Computed values

With DD-r²SCAN, we obtain for interstitial Ta (Ta_i) diffusion in rutile germanium dioxide (path: the lowest for long-range travel along one line, charge +3) (remark: a rival form or path lies close; not checked against measurements) a lowest eigenvalue of the saddle-point elastic dipole tensor relative to the orientation-averaged ground state (positive for lattice expansion) of -19.6 eV, a middle principal value of the elastic dipole difference between the transition state and the orientational average of the ground state, positive for expansion of -6.6 eV and a max. principal value of the migration dipole tensor, transition state minus orientational average of the ground state (> 0 for expansion) of 6.2 eV.